First-principles data

According to DFT-r2SCAN, Ru3Rh (space group P-6m2) has a DOS near E_F (about ±0.2 eV) of 0.796 states/eV per atom, a mean Fermi velocity ⟨v_F⟩ of 5.676 10⁵ m/s, a direction-averaged ω_p of 7.516 eV, a free-carrier plasma energy in the ab plane of 8.076 eV, a ħω_p,c of 6.246 eV and a direction-averaged resistivity scaling figure of merit (ρ_0λ) of 5.531 10⁻¹⁶ Ω m².